Computed values

At the HSE06@PBE level, monoclinic Rb₁₂IClBr₁₀ (space group C2/m, No. 12) (at a pressure of 1.5 GPa) shows a theoretical Eg of 5.02 eV. According to WC, cubic Re₂CsO₆ (space group Fd3̄m, No. 227) (remark: doubtful: it includes the strain energy of another functional's geometry) has a formation energy of -1.74 eV atom⁻¹. At the DFT (PBEsol) level, α-quartz SiO2 (space group P3121) (+1% uniaxial strain along [0001]) shows a lowest ω_opt(Γ) (< 0 if imaginary) of 117.8 cm^-1, an average ε∞ of 2.472, a polarization-averaged long-wavelength refractive index of 1.572 and a birefringence Δn (ne − no) of 0.013. In the lab, unstrained SiO2 (quartz (amethyst), P3121) shows a size of the birefringence of 0.009 (single crystal). In the lab, unstrained SiO2 (quartz, P3121) shows a refractive index of 1.544 (optical frequencies). In the lab, unstrained SiO2 (α-quartz, P3121) shows an electronic permittivity of 2.4. At the DFT (PBE) level, tetragonal AlLaSi (space group I4₁md, No. 109) ((001) biaxial strain, ε = +2%) shows a lowest ω_opt(Γ) (< 0 if imaginary) of 102.6 cm^-1. According to PET-OMat-S+D3(BJ) (machine-learned potential), ε-InSe (space group P6̄m2, No. 187) has an elastic modulus C44 of 10.36 GPa and a Poisson's ratio (Voigt–Reuss–Hill average) of 0.281. At the PET-OMAD-S (machine-learned potential) level, PbHgSeTe (space group R3m) shows a V/N of 36.9 A^3/atom. At the DFT (PBE) level, monoclinic ordered MgCdPBr₀.₅Cl₀.₅ (space group C2, No. 5) (+0.5% axial strain in the [010] direction) shows a longest Cl–X distance (X = first-shell neighbor) of 2.441 Å. According to DFT-LDA, RbCd2AsSe (space group I-4m2) has a formation energy of -0.38 eV atom⁻¹. At the EAM (force field) level, orthorhombic ordered W₀.₅Mo₀.₅ (space group Cmmm, No. 65) ((100) biaxial strain, ε = -1%) shows a lowest ω_opt(Γ) (< 0 if imaginary) of 153.8 cm^-1. At the WC level, orthorhombic TiNbSi₂ (space group Cmmm, No. 65) (remark: doubtful) shows a mean density of states in a window of roughly ±0.2 eV centred on EF of 0.506 states/eV per atom. According to PET-OMAD-S (machine-learned potential), rhombohedral ordered Sn₀.₄Si₀.₆C (space group R3m, No. 160) (remark: doubtful: it includes the strain energy of another functional's geometry) has a formation energy of 0.67 eV atom⁻¹. According to DFT (PBE), cubic BiAuLi₂ (space group F4̄3m, No. 216) has a length of lattice vector a of 6.798 Å, a density ρ of 8.877 g/cm^3 and an average nearest-neighbour interatomic distance of 2.944 Å. As measured, it has a = 6.65 Å (fcc, 16 atoms per cell, sample contained a second phase, X-ray diffraction). According to DFT (PBEsol), tetragonal BVO₄ (space group I4̄, No. 82) (+0.8% axial strain in the [110] direction) has a harmonic mean of the directional hole effective masses of 2.152 m₀, a strain energy Es of -0.034 meV per atom and a uniaxial stress (tension positive) of 0.335 GPa. At the PBEsol+U level, cubic ZnHgPtGd (space group F4̄3m, No. 216) shows a total magnetic moment per atom of 1.81 μB per atom. At the DFT (PBE) level, tetragonal ordered Si₀.₇₅Sn₀.₂₅ (space group P4̄m2, No. 115) ((001) biaxial strain, ε = -0.8%) shows a length of lattice vector a of 4.030 Å, a c lattice constant of 5.827 Å, a density ρ of 3.561 g/cm^3, an average nearest-neighbour interatomic distance of 2.447 Å, a d_min(Sn–first shell) of 2.574 Å and a longest Sn–X distance (X = first-shell neighbor) of 2.574 Å. According to DFT (PBE), trigonal Al₂GaScO₆ (space group P3̄m1, No. 164) has a harmonic mean of the directional hole effective masses of 0.867 m₀, a G_Hill of 100.1 GPa, a VRH-averaged elastic modulus E of 256.7 GPa, an elastic modulus C11 of 321.6 GPa and an elastic modulus C12 of 157.6 GPa. At the WC level, tetragonal Fe₂HfBaSi₂ (space group P4mm, No. 99) shows a mean density of states in a window of roughly ±0.2 eV centred on EF of 0.781 states/eV per atom. According to DFT (PBE), monoclinic Co₄Mn₃WP₄ (space group Pm, No. 6) ((100) biaxial strain, ε = +2.25%) has a total magnetic moment per atom of 0.85 μB per atom. According to DFT (PBE), a two-dimensional structure of ordered Zr₀.₅Ti₀.₅SnS₄ has a length of lattice vector a of 7.231 Å, a lattice constant b of 12.76 Å, an average nearest-neighbour interatomic distance of 2.511 Å, a thickness between the outermost atoms of 2.974 Å, a d_min(S–first shell) of 2.457 Å and a longest S–X distance (X = first-shell neighbor) of 2.637 Å. At the r2SCAN meta-GGA level, tetragonal AgLaSb₂ (space group P4/nmm, No. 129) ((100) biaxial strain, ε = +2.4%) shows a V/N of 27.6 A^3/atom. At the PW91 level, rhombohedral In₂Fe₃Mo₃ (space group R3̄m, No. 166) shows a total magnetic moment per atom of 0.54 μB per atom. At the DFT (PBE) level, orthorhombic ordered Mg₀.₂₅Zn₀.₇₅O (space group Amm2, No. 38) (-1% axial strain in the [010] direction) (remark: without LO-TO splitting) shows a top zone-centre optical mode of 561 cm^-1. According to DFT (PBEsol), tetragonal PbSc₂La₂Si (space group I4mm, No. 107) has a density ρ of 6.256 g/cm^3, an average nearest-neighbour interatomic distance of 3.017 Å, a length of lattice vector a of 4.418 Å, a c lattice constant of 16.40 Å and a mean bond length between the Pb site and its 9 nearest neighbours of 3.208 Å. At the DFT-LDA level, tetragonal NbFePb₂O₆ (space group P4/mmm, No. 123) (under uniaxial strain of +1.6% in the [001] direction, other dimensions fixed) shows a total magnetic moment per atom of 0.36 μB per atom. At the WC level, cubic SrZrO3 (space group Pm-3m) (+2% biaxial strain in the (111) plane) shows a harmonic mean of the directional hole effective masses of 1.281 m₀, a strain energy Es of 9.877 meV per atom and a mean in-plane stress (negative in compression) of 5.500 GPa. According to DFT-LDA, cubic LaSc₃B (space group Pm3̄m, No. 221) (at the lattice parameters of Sc₃LaN) has a mean density of states in a window of roughly ±0.2 eV centred on EF of 1.198 states/eV per atom. According to r2SCAN meta-GGA, tetragonal Al₂InPAs₂ (space group I4̄m2, No. 119) (at a pressure of 0.5 GPa) has a volume change of -0.665 %. According to DFT (PBEsol), Sr2HfTiO6 (space group Pmm2) (+1.2% shear strain between [001] and [010]) has an average nearest-neighbour interatomic distance of 2.087 Å, a d_min(Sr–first shell) of 2.668 Å and a longest Sr–X distance (X = first-shell neighbor) of 3.118 Å. According to r2SCAN meta-GGA, trigonal Ti₂Te₃ (space group P3̄1c, No. 163) (+1.6% axial strain in the [0001] direction) has a mean density of states in a window of roughly ±0.4 eV centred on EF of 0.754 states/eV per atom, a strain energy Es of 1.285 meV per atom and a uniaxial stress (tension positive) of 1.102 GPa. According to DFT-LDA, rhombohedral AlBN₂ (space group R3m, No. 160) (remark: without LO-TO splitting) has a top zone-centre optical mode of 1037 cm^-1. According to Stillinger-Weber (force field), Cd5S4Te (space group R3m) has a G_Hill of 34.67 GPa, a VRH-averaged elastic modulus E of 86.72 GPa, an elastic modulus C11 of 106.9 GPa, an elastic modulus C12 of 35.27 GPa, an elastic modulus C13 of 31.73 GPa and an elastic modulus C33 of 110.3 GPa. At the DFT (PBEsol) level, hexagonal Sn₂CoRu (space group P6/mmm, No. 191) (at the lattice parameters of FeCoSn₂) shows an average nearest-neighbour interatomic distance of 2.560 Å and a mean bond length between the Ru site and its 10 nearest neighbours of 2.644 Å.